First-principles data

Calculations on the tungsten–barium complex (W_Hf–Ba_Hf) in m-hafnium(IV) oxide (charge -1, spin 1/2, about C1 symmetry, nucleus: Ba with 8 O at 2.36 to 3.36 Å, part of the defect, 3.69 Å from the atom with the most spin) with HSE yield a ¹³⁷Ba nuclear quadrupole coupling constant of 111 MHz, a quadrupole asymmetry parameter of 0.77, a ∫(ρ↑ − ρ↓) dV over the atom's Voronoi cell of -0.001 electrons and a p-projected spin magnetization within the atom's PAW sphere of -0.001 electrons.